aqueous-phase Si–Br bond breaking by F⁻ attack on a Si(SiH3)3–Br cluster representing silicon after halogen etching, etchant 1 mol dm⁻³, 1 additional explicit solvent water, associative mechanism
functional: LC-ωPBE-D3(BJ)/SMD//B3LYP-D4
remark: this method missed its lab check; rough, as its top isn't a saddle; with so few waters the barrier may be far off
largest free energy barrier at 25 °C measured from the reactants or any preceding minimum: 29.1 kJ mol⁻¹
common logarithm of the transition-state theory (TST) rate per bond per second in 1 molar etchant at 25 °C: 7.7

the aqueous cleavage of the Ge-Ge bond of Ge(GeH3)3-GeH3 (a cluster model of germanium) by acid hydrolysis with H3O⁺, 3 further explicit waters, etchant at 1 mol/L, an alternative to the lowest path found, dissociative path
functional: r2SCAN-D4/SMD//B3LYP-D4
remark: this method missed its lab check; rough, as a constrained structure stands in for a saddle; ωB97M-V's barriers for Ge and SiGe are far above those from measured etch rates
largest free energy barrier at 25 °C measured from the reactants or any preceding minimum: 183.2 kJ mol⁻¹

aqueous-phase Si–C bond cleavage by H2O in a Si(OH)3-CH3 cluster model of low-k organosilicate glass, no further explicit waters, etchant at 1 mol/L, an alternative to the lowest path found, dissociative path
functional: r2SCAN-D4/SMD//B3LYP-D4
remark: this method missed its lab check
largest free energy barrier at 25 °C measured from the reactants or any preceding minimum: 203.3 kJ mol⁻¹

OH⁻ attack on a WO2(OH)-OWO2OH cluster representing WO3 with W–O bond rupture in aqueous medium, extra explicit H2O: 4, etchant: 1 mol/L, reaction type: hydrolysis
functional: LC-ωPBE-D3(BJ)/SMD//B3LYP-D4
remark: this method missed its lab check; the metal has fewer neighbors than in many solids, so may react far more easily than its film; the metal may hold too few waters; ωB97M-V's barriers on metals are below measured ones; forms with a further bridge, which can be much lower, were left out
largest free energy barrier at 25 °C measured from the reactants or any preceding minimum: 45.0 kJ mol⁻¹
common logarithm of the transition-state theory (TST) rate per bond per second in 1 molar etchant at 25 °C: 4.9

silicon–oxygen bond rupture in a cluster model of P2O5–SiO2 glass, Si(OH)3-OPO(OH)2, on reaction with the H2F3⁻ anion in aqueous media, extra explicit waters: 3, etchant: 1 M, mechanism: associative, path: alternative to the lowest found
functional: LC-ωPBE-D3(BJ)/SMD//B3LYP-D4
remark: this method missed its lab check
largest free energy barrier at 25 °C measured from the reactants or any preceding minimum: 45.8 kJ mol⁻¹

H2O attack on the Si–Si bond of the silicon model cluster Si(OH)3–Si(OH)3 in aqueous solution, model with 3 extra explicit waters, reacting associatively in pure water
functional: ωB97M-V/C-PCM//B3LYP-D4
remark: this method missed its lab check
largest free energy barrier at 25 °C measured from the reactants or any preceding minimum: 115.9 kJ mol⁻¹
per-bond log10 TST rate (rate in s⁻¹) in water alone at T = 25 °C: -7.5

aqueous-phase scission of the gallium–phosphorus bond in Ga(OH)2(H2O)-PH2 (a molecular model for GaP) by H3PO4, 2 added explicit waters, c(etchant) = 1 mol/L, via initial addition of the new group to the metal
functional: PBE0-D3(BJ)/SMD//B3LYP-D4
remark: this method missed its lab check; the metal has fewer neighbors than in many solids, so may react far more easily than its film; the metal may hold too few waters; ωB97M-V's barriers on metals are below measured ones
largest free energy barrier at 25 °C measured from the reactants or any preceding minimum: 53.7 kJ mol⁻¹
common logarithm of the transition-state theory (TST) rate per bond per second in 1 molar etchant at 25 °C: 3.4

the aqueous cleavage of the Si-O bond of Si(OH)2F-OSi(OH)3 (a cluster model of SiO2) by HF2⁻, 2 further explicit waters, etchant at 1 mol/L, an alternative to the lowest path found, associative path
functional: r2SCAN-D4/SMD//B3LYP-D4
remark: this method missed its lab check
largest free energy barrier at 25 °C measured from the reactants or any preceding minimum: 46.2 kJ mol⁻¹

oxidation of SiH(SiH3)F-SiH3 (a cluster analogue of silicon) at its Si-Si linkage by H2O2 plus HCl in aqueous media, stepwise oxidation mechanism, with 3 additional explicit waters, etchant as a preformed complex at 1 M
functional: ωB97M-V/C-PCM//B3LYP-D4
remark: this method missed its lab check
largest free energy barrier at 25 °C measured from the reactants or any preceding minimum: 108.7 kJ mol⁻¹
log10 of the per-bond transition state theory rate in s⁻¹ at 25 °C with 1 M preformed etchant complex: -6.2

aqueous cleavage of the Si-O bond of Si(CH=CH2)(CH3)2-OSiH3 (a cluster model of a silylated oxide or low-k film) by F⁻, 3 additional explicit water molecules, 1 M etchant, associative mechanism
functional: ωB97M-V/C-PCM//B3LYP-D4
remark: this method missed its lab check
largest free energy barrier at 25 °C measured from the reactants or any preceding minimum: 83.6 kJ mol⁻¹
common logarithm of the transition-state theory (TST) rate per bond per second in 1 molar etchant at 25 °C: -1.9

H3O⁺-assisted cleavage of the Ga–N bond by HF in water for the GaF2(H2O)-NHGa(OH)2(H2O) cluster model of GaN, 3 more waters included explicitly, 1 mol dm⁻³ etchant with its components already associated, metal first takes up the new ligand
functional: ωB97M-V/SMD//B3LYP-D4
remark: this method missed its lab check; the metal has fewer neighbors than in many solids, so may react far more easily than its film; the metal may hold too few waters; ωB97M-V's barriers on metals are below measured ones; forms with a further bridge, which can be much lower, were left out
largest free energy barrier at 25 °C measured from the reactants or any preceding minimum: 60.6 kJ mol⁻¹
log10 of the per-bond transition state theory rate in s⁻¹ at 25 °C with 1 M preformed etchant complex: 2.2

the aqueous cleavage of the Si-Ge bond of SiH(GeH3)2-GeH3 (a cluster model of SiGe) by water (helped by H3PO4), 3 further explicit waters, etchant at 1 mol/L, direct path with no adduct
functional: LC-ωPBE-D3(BJ)/SMD//B3LYP-D4
remark: this method missed its lab check; ωB97M-V's barriers for Ge and SiGe are far above those from measured etch rates
largest free energy barrier at 25 °C measured from the reactants or any preceding minimum: 144.1 kJ mol⁻¹
common logarithm of the transition-state theory (TST) rate per bond per second in 1 molar etchant at 25 °C: -12.5

H3O⁺-promoted hydrolysis of the Si–O bond in the Ga silicate model cluster SiF3-OGa(OH)2(H2O) in water, 3 additional explicit water molecules, 1 M etchant, associative mechanism
functional: ωB97M-V/C-PCM//B3LYP-D4
remark: this method missed its lab check; the metal has fewer neighbors than in many solids, so may react far more easily than its film; the metal may hold too few waters; forms with a further bridge, which can be much lower, were left out
largest free energy barrier at 25 °C measured from the reactants or any preceding minimum: 36.1 kJ mol⁻¹
common logarithm of the transition-state theory (TST) rate per bond per second in 1 molar etchant at 25 °C: 6.5

aqueous cleavage of the Si-N bond of SiCl(OH)2-NHSiH3 (a cluster model of nitride with leftover Cl) by F⁻ with NH4⁺, with 3 extra water molecules treated explicitly, 1 mol L⁻¹ preassembled etchant, via an associative pathway
functional: PBE0-D3(BJ)/SMD//B3LYP-D4
remark: this method missed its lab check; ωB97M-V's Si-N barriers are far below those from measured etch rates
largest free energy barrier at 25 °C measured from the reactants or any preceding minimum: 55.7 kJ mol⁻¹
log10 of the per-bond transition state theory rate in s⁻¹ at 25 °C with 1 M preformed etchant complex: 3.0

aqueous-phase scission of the zirconium–oxygen bond in ZrF3-OZr(OH)3 (a molecular model for ZrO2) by H3PO4, 3 further explicit waters, etchant at 1 mol/L, a second alternative to the lowest path found, a path on which the metal first binds the new group
functional: ωB97M-V/SMD//B3LYP-D4
remark: this method missed its lab check; the metal has fewer neighbors than in many solids, so may react far more easily than its film; the metal may hold too few waters; ωB97M-V's barriers on metals are below measured ones; forms with a further bridge, which can be much lower, were left out
largest free energy barrier at 25 °C measured from the reactants or any preceding minimum: 49.3 kJ mol⁻¹

OH⁻ attack on a ScF2(H2O)-OSc(OH)2(H2O) cluster representing Sc2O3 with Sc–O bond rupture in aqueous medium, extra explicit H2O: 3, etchant: 1 mol/L, reaction type: hydrolysis
functional: r2SCAN-D4/SMD//B3LYP-D4
remark: this method missed its lab check; the metal has fewer neighbors than in many solids, so may react far more easily than its film; the metal may hold too few waters; ωB97M-V's barriers on metals are below measured ones; forms with a further bridge, which can be much lower, were left out
largest free energy barrier at 25 °C measured from the reactants or any preceding minimum: 34.9 kJ mol⁻¹
common logarithm of the transition-state theory (TST) rate per bond per second in 1 molar etchant at 25 °C: 6.7

Si–O bond cleavage in the silicon oxynitride cluster model Si(NH2)3-OSiH3 by H2PO4⁻ in aqueous solution, extra explicit waters: 3, etchant: 1 M, mechanism: associative, path: alternative to the lowest found
functional: r2SCAN-D4/SMD//B3LYP-D4
remark: this method missed its lab check
largest free energy barrier at 25 °C measured from the reactants or any preceding minimum: 96.3 kJ mol⁻¹

H2O2 oxidation of the Si–H bond of the Si model cluster Si(SiH3)3–H in water, 3 additional explicit water molecules, 1 M etchant, stepwise oxidation, alternative to the lowest pathway found
functional: PBE0-D3(BJ)/SMD//B3LYP-D4
remark: this method missed its lab check
largest free energy barrier at 25 °C measured from the reactants or any preceding minimum: 140.0 kJ mol⁻¹

Ge wet-etch step modeled by Ge-Ge cleavage of the Ge(GeH3)(OH)F-GeH3 cluster with HF in water, 3 additional explicit water molecules, 1 M etchant, associative mechanism
functional: r2SCAN-D4/SMD//B3LYP-D4
remark: this method missed its lab check; ωB97M-V's barriers for Ge and SiGe are far above those from measured etch rates
largest free energy barrier at 25 °C measured from the reactants or any preceding minimum: 131.9 kJ mol⁻¹
common logarithm of the transition-state theory (TST) rate per bond per second in 1 molar etchant at 25 °C: -10.3

aqueous-phase Si–Cl bond breaking by F⁻ attack on a Si(SiH3)3–Cl cluster representing silicon after halogen etching, 4 additional explicit water molecules, 1 M etchant, associative mechanism
functional: LC-ωPBE-D3(BJ)/SMD//B3LYP-D4
remark: this method missed its lab check; rough, as its top isn't a saddle
largest free energy barrier at 25 °C measured from the reactants or any preceding minimum: 31.2 kJ mol⁻¹
common logarithm of the transition-state theory (TST) rate per bond per second in 1 molar etchant at 25 °C: 7.3

H3O⁺-assisted cleavage of the Zr–O bond by HF in water for the ZrF3-OZr(OH)3 cluster model of ZrO2, explicit solvation by 3 further H2O, 1 mol/L etchant with its constituents already together, a pathway other than the lowest identified, initiated by coordination of the new group to the metal
functional: PBE0-D3(BJ)/SMD//B3LYP-D4
remark: this method missed its lab check; the metal has fewer neighbors than in many solids, so may react far more easily than its film; the metal may hold too few waters; ωB97M-V's barriers on metals are below measured ones; forms with a further bridge, which can be much lower, were left out
largest free energy barrier at 25 °C measured from the reactants or any preceding minimum: 43.5 kJ mol⁻¹

aqueous cleavage of the B-O bond of [BF3-OSiH3]⁻ (a cluster model of borosilicate glass) by water (helped by H3PO4), +3 explicit H2O, [etchant] = 1 mol/L, alternative to the lowest-barrier path, dissociative
functional: LC-ωPBE-D3(BJ)/SMD//B3LYP-D4
remark: this method missed its lab check; rough, as a constrained structure stands in for a saddle
largest free energy barrier at 25 °C measured from the reactants or any preceding minimum: 141.8 kJ mol⁻¹

the aqueous cleavage of the Si-O bond of Si(OH)3-OSi(NH2)3 (a cluster model of silicon oxynitride) by water, 3 further explicit waters, in pure water, an alternative to the lowest path found, associative path
functional: ωB97M-V/C-PCM//B3LYP-D4
remark: this method missed its lab check
largest free energy barrier at 25 °C measured from the reactants or any preceding minimum: 90.2 kJ mol⁻¹

aqueous cleavage of the Si-O bond of Si(OH)3-OH by water (helped by ethylenediamine), 3 additional explicit water molecules, 1 M etchant, associative mechanism
functional: LC-ωPBE-D3(BJ)/SMD//B3LYP-D4
remark: this method missed its lab check
largest free energy barrier at 25 °C measured from the reactants or any preceding minimum: 52.1 kJ mol⁻¹
common logarithm of the transition-state theory (TST) rate per bond per second in 1 molar etchant at 25 °C: 3.7